Zr₆AuSn₂ (space group P31m, no. 157), neutral Sn-on-Zr antisite (Sn_Zr) (4-fold site), 27-atom cell, from the pure elements by PET-OMat-S (machine-learned potential) => defect formation energy 0.24 eV
Sc6P2S3O (space group P-1), neutral Sc vacancy (next to 2 O, 1 P and 3 S), 36-atom cell, from the pure elements by r2SCAN+D3(BJ)-ATM => defect formation energy 1.26 eV
KP₂BiSe₆ (space group P2₁, no. 4), neutral missing Se atom (v_Se) (site 6 of 6), 40-atom cell, from the pure elements by MS1 (remark: doubtful: it includes the strain energy of another functional's geometry) => defect formation energy 0.86 eV
In₄Al₃P₇ (space group R3m, no. 160), neutral P-on-Al antisite (P_Al) (site 2 of 3), 42-atom cell, from the pure elements by SOGGA (remark: doubtful: it includes the strain energy of another functional's geometry) => defect formation energy 2.59 eV